Simulation summary

Calculations on monoclinic CaSrAs4 [No. 12] with r2SCAN yield a d_avg (As site to first-shell neighbours) of 2.614 Å. Calculations on C8H4As2 [P21/c] with HSE06+D3 yield a d_avg (As site to first-shell neighbours) of 1.657 Å. Calculations on triclinic C10H5ClF2As2OS [No. 2] with rVV10 (remark: doubtful: the result may have an error that comes from the set-up or the analysis) yield a d_avg (As site to first-shell neighbours) of 1.771 Å. With HSE06, we obtain for monoclinic Al2GaInBAs5 [No. 8] a d_avg (As site to first-shell neighbours) of 2.399 Å. Calculations on monoclinic Mn2CAs2O2 [No. 12] with rev-vdW-DF2 yield a d_avg (As site to first-shell neighbours) of 1.746 Å. Calculations on monoclinic C3H5AuFAs [No. 11] with r²SCAN+D3(BJ) yield a d_avg (As site to first-shell neighbours) of 1.875 Å. With r2SCAN, we obtain for Sr2As2O2S3 [C2/m] a d_avg (As site to first-shell neighbours) of 1.750 Å.